When a Mn dopant on an Y site (17-fold site) in Si₃Y [I4/mmm] (1 in 8) is calculated with PBEsol+DMFT, the largest long-lived d-shell local moment in the paramagnetic state is 3.624 μB and the largest instantaneous d-electron local moment is 3.757 μB.
When P incorporated on the B sublattice (PB) (site 2 of 2) in Co5NiB2 [Pmn2_1, no. 31] (1 in every 8 substituted) is calculated with PBEsol+DMFT, the largest long-lived d-shell local moment in the paramagnetic state is 0.549 μB and the largest instantaneous d-electron local moment is 1.520 μB.
When the (110) surface of NaMnSi2O6 [C2/c] (12.6 Å film) is calculated with PBEsol+DMFT, the largest long-lived d-shell local moment in the paramagnetic state is 3.910 μB and the largest instantaneous d-electron local moment is 3.981 μB.
When Fe3Si [Fm-3m, no. 225] is calculated with PBEsol+DMFT, the largest long-lived d-shell local moment in the paramagnetic state is 2.356 μB and the largest instantaneous d-electron local moment is 2.618 μB.
When L21 TiCo2Si (110) (thickness t = 8.0 Å) is calculated with PBEsol+DMFT, the largest long-lived d-shell local moment in the paramagnetic state is 0.311 μB, the largest instantaneous d-electron local moment is 1.593 μB and the quasiparticle mass enhancement 1/Z is 1.489.
We ran PBEsol+DMFT on a neutral missing Pt atom (VPt) (site 1 of 2) in Fe4Pt3Ni9 [Cmmm, no. 65] (cell size N_atoms = 32) and found that its largest long-lived d-shell local moment in the paramagnetic state is 2.757 μB and its largest instantaneous d-electron local moment is 2.916 μB.
We ran PBEsol+DMFT on V substituting for Fe (site 2 of 2) in FeSi2 [Cmce] (1 in 16) and found that its largest long-lived d-shell local moment in the paramagnetic state is 0.339 μB and its largest instantaneous d-electron local moment is 1.737 μB.
When Nb2Co7 [C2/m, no. 12] is calculated with PBEsol+DMFT, the largest long-lived d-shell local moment in the paramagnetic state is 0.410 μB, the largest instantaneous d-electron local moment is 1.748 μB and the quasiparticle mass enhancement 1/Z is 1.599.